r²SCAN+rVV10 gives a rearranged configuration of the OH-covered amorphous Al2O3 surface after exchange of 0.9 OH groups per nm² for Br (1.11 nm² cell) (remark: from a provisional projection; one patch of a glass that a learned potential made) a mean Br-Al ICOHP for added Br bonded to 1 Al of -6.15 eV and a mean Br-Al bond order (ICOBI) for added Br bonded to 1 Al of 0.78.
r²SCAN+rVV10 predicts that initially bare AlN(10-10), after replacing 2.2 N per nm² by 3 Br each (0.93 nm² cell) (remark: from a provisional projection) has a mean Br-Al ICOHP for added Br bonded to 2 Al of -4.15 eV and a mean Br-Al bond order (ICOBI) for added Br bonded to 2 Al of 0.54.